{"formula": "PbZr₂O₂", "sg": "I4/mmm", "xc": "linear response in r2SCAN", "r2SCAN electron-phonon coupling strength": 0.70}
{"formula": "MoB", "sg": "I4₁/amd", "xc": "linear response in r2SCAN", "r2SCAN electron-phonon coupling strength": 0.40}
{"formula": "Pd₂In₃", "sg": "P3̄m1", "xc": "linear response in r2SCAN", "r2SCAN electron-phonon coupling strength": 0.24}
{"formula": "Sc₆CdGaC₂", "sg": "Fm3̄m", "xc": "linear response in r2SCAN", "r2SCAN electron-phonon coupling strength": 0.37}